Simulation summary

| formula | space group | method | formation energy [eV/atom] |
|---|---|---|---|
| Li2Pt | P6/mmm, No. 191 | DFT-PBE | -0.5 |